According to r²SCAN molecular dynamics, the recoil ejection of SiCl from the surface of Si(111), with one Cl on each top Si atom (kick along the outward normal to the group SiCl as a whole, which has 3 Si-Si bonds to the surface and whose Si lies 2.06 Å below the highest atom, 1.15 nm² cell at 0 K) (remark: this method missed its lab check on differences between elements' cohesive energies; the threshold for a recoil of one of its atoms alone could be quite different) has a critical recoil energy of 8.37 eV and a recoil threshold in units of the frozen-atom removal energy of 1.36. According to r²SCAN molecular dynamics, the recoil ejection of Si(OH)2 from the surface of α-quartz SiO2(0001) with 9.7 geminal silanols per nm² (center-of-mass impulse on Si(OH)2 along the outward normal, with its Si atom 1.00 Å below the highest atom and 2 Si-O bonds to the substrate, cell area 1.44 nm², T = 0 K) (remark: not checked against measurements; may be off, as the trajectory didn't conserve energy well; the threshold for a recoil of one of its atoms alone could be quite different) has a threshold recoil energy (at which the Si leaves as SiO(OH)2) of 16.6 eV.